Simulation summary

MoTaHf<sub>2</sub>Ge<sub>2</sub> [#26]
functional: DFT (LDA)
remark: doubtful: it includes the strain energy of another functional's geometry
formation energy: -0.65 eV per atom

Ta<sub>2</sub>Bi<sub>4</sub>O<sub>11</sub> [#2]
functional: BLYP
remark: doubtful: it includes the strain energy of another functional's geometry
formation energy: -2.02 eV per atom